compound & space group & functional & bulk modulus B$_{0}$ [GPa] \\
\hline
AcCoIrO6 & P312 & r2SCAN+U & 147 \\
MgCd2O3 & Cmc21 & r2SCAN & 111 \\